Simulation summary

A (110) slab of CaMgYZn (about 10 Å thick, with Ba for the outermost Ca) was studied in optB88-vdW, where its work function equals 1.65 eV.
A neutral Ga-on-Al antisite defect in Mg3GaAlN4 (Cc, no. 9) (36-atom cell) was studied in GW (G0W0@r2SCAN), where its calculated maximum gap around the Fermi energy equals 3.471 eV and its calculated ε(lowest unoccupied) − ε(highest occupied) equals 3.471 eV.